{"formula": "tetragonal NbVAu2", "sg": "P4/mmm", "xc": "LDA", "remark": "doubtful: it includes the strain energy of another functional's geometry", "energy of mixing ΔE_mix (reference states: NbAu and VAu, both in space group P4/mmm) [meV/atom]": 15.52}